First-principles data

When MnFeAgAl3 (I4/mmm) is calculated with GGA-PBEsol, the volume is 13.3 Å³ per atom.

We ran MS-B86bl on MgSrBa (F-43m, no. 216) and found that its volume is 54.9 Å³ per atom.

We ran rVV10 on Pt2TaS3Se3 (P3m1, no. 156) (-0.8% uniaxial strain along [1-100]) and found that its volume is 21.2 Å³ per atom.

When In2Al2PSb3 (R3m) is calculated with r²SCAN, the volume is 29.8 Å³ per atom.

We ran GGA-PBEsol on Pd7Te (Fm-3m) and found that its volume is 15.3 Å³ per atom.

We ran r²SCAN+rVV10 on HfTiMnRu (P4mm) and found that its volume is 15.0 Å³ per atom.

When AlBN2 (Pm) is calculated with r²SCAN+rVV10, the volume is 9.4 Å³ per atom.

When Ni2Pt7 (P-31m, no. 162) (at 2.5 GPa) is calculated with GGA-PBEsol, the volume is 14.1 Å³ per atom.

We ran r²SCAN on Cu3Rb2KP2 (R-3m, no. 166) and found that its volume is 25.2 Å³ per atom.

We ran LDA on Hf2S (P63/mmc) (+2.4% uniaxial strain along [11-20]) and found that its volume is 18.6 Å³ per atom.

When AlPS3Se (P1, no. 1) (+0.8% biaxial strain in the (001) plane) is calculated with PET-OMat-S+D3(BJ) (machine-learned potential), the volume is 22.6 Å³ per atom.

When In2GaP2As (P3m1) is calculated with vdW-DF-C09, the volume is 25.2 Å³ per atom.